Simulation summary

crystal; case; functional; remark; reaction energy from the separated reactants to the adsorbed products [eV]
amorphous HfO2 with 6.7 OH per nm²; "reaction [C4H7O2]* + Hf(NMe2)4 → NMe2* + [C4H7O2]Hf(NMe2)3* (Hf(NMe2)4 = tetrakis(dimethylamido)hafnium) at a full inhibitor layer of butanoic acid (bound by nPrCOOH + OH* → C4H7O2* + H2O; 5.0 per nm²), less one molecule per cell,, 1.19 nm² cell"; HSE06-D3(BJ)//r²SCAN+rVV10; "not checked against measurements; one patch of a glass that a learned potential made"; 2.03